Within MACE-MPA-0+D3(BJ) (machine-learned potential), SrCa2Al4O9 (strontium calcium aluminum oxide) [R32] is found to have a volume per atom of 11 Å³ per atom. C12H12N2Se2 [P-1] (under 3 GPa) was studied in rVV10, where its volume per atom equals 9 Å³ per atom. Within evGW@r²SCAN, Si [C2/m] (+3.6% biaxial strain in the (010) plane, other dimensions held) is found to have a computed min. direct gap of 1.720 eV. As measured, unstrained Si (Fd-3m) has a smallest direct gap of 3.4 eV (300 K). Within r²SCAN+D3(BJ), C14H12O8S4 [P-1] (-1% (001) biaxial strain) is found to have a computed band gap of 0.9 eV. Within r²SCAN, Cu4As6N12O [I-43m] (under 6 GPa) (remark: doubtful: the average over energy may be far from the value at the Fermi level itself, and can even change the other way) is found to have a mean density of states in a window of roughly ±0.4 eV centred on EF of 0.465 states/eV per atom and a spin polarisation of the electronic states near the Fermi level of -58.79 %. intermetallic HfTi2Ga4 [Immm] was studied in SevenNet-0 (machine-learned potential) (remark: doubtful: it relaxed to a cell whose proportions differ from the given one's by over 8%), where its formation energy equals -0.4 eV per atom. C8H6IN [P-1] was studied in HSE06+D3, where its computed band gap equals 4.1 eV. Within optB88-vdW, beta-cristobalite SiO2 [I-42d] (+2.4% (100) biaxial strain) is found to have a hole effective mass mh* harmonically averaged over directions of 2.125 mₑ. Within HISS, AuInSe2 (gold indium selenide) [R-3m] is found to have a mean density of states in a window of roughly ±0.2 eV centred on EF of 0.238 states/eV per atom and an average vF of 5.319 10⁵ m/s. Within TASK, InSe (indium selenide) [C2/m] is found to have an electron effective mass m* of 0.27 mₑ. When InSe (phase not stated) is measured, the electron mass is 0.143 m_e. CsY2TlS4 [P-6m2] (on the lattice of CsY2TlSe4) was studied in HSE06, where its computed min. direct gap equals 3.328 eV. Li2TiF6 [P42/mnm] (+0.8% biaxial strain in the (100) plane) was studied in PBEsol, where its hole effective mass mh* harmonically averaged over directions equals 3.659 mₑ, its strain energy per atom equals 0.056 meV/atom and its half-trace of the in-plane stress tensor (compression negative) equals 0.707 GPa.